DFT results

KSbSe2 in P2/c, (001) surface, 18.8 Å film by DFT-PBEsol => ionization potential 4.97 eV
β-diniobium nitride by DFT-r2SCAN => density of states within about 0.4 eV of the Fermi energy 0.383 states/eV per atom
Au4Al5Ga3 in P-43m by MACE-MPA-0 (machine-learned potential) => GH 30.76 GPa, Hill-averaged Young's modulus 82.94 GPa, highest zone-center phonon frequency of the computed cell 285.6 cm⁻¹, energy relative to the composition-weighted average of AuAl2 and AuGa2 in their Fm-3m forms 10.11 meV atom⁻¹, Voigt-Reuss-Hill Poisson ratio ν_VRH 0.348, longitudinal wave velocity of the polycrystalline aggregate 3.992 km/s
Pt2NiCd in C2/m, (010) surface, 6.9 Å film by PET-OMat-S (machine-learned potential) => surface energy γ 1.48 J m-2
α-tin, (001) slab, slab thickness 16.3 Å, H-passivated by DFT-PBEsol => E_vac − E_CBM 4.48 eV
monoclinic SiGe2N4 in #11, (010) slab, 7.6 Å slab by PBE0@PBE => calculated direct gap Eg,dir 2.928 eV
tetragonal BaFe2P2 in #139, (101) slab, 14.5 Å slab by DFT (LDA) (remark: doubtful: it includes the strain energy of another functional's geometry) => surface energy γ 1.92 J m-2
β-TaNO in #14, N-site Ge (GeN), 1 in every 8 substituted by PET-OMat-S+D3(BJ) (machine-learned potential) => substitution energy E_sub 7.13 eV